DFT results

Crystal & Space group & Theory & Volume [Å³ per atom] \\
\hline
As4 Nb3 P4 Ta1 & No. 8 & DFT-PBE & 17 \\
O6 Pb2 Sn1 Zr1 & No. 99 & DFT (LDA) & 14 \\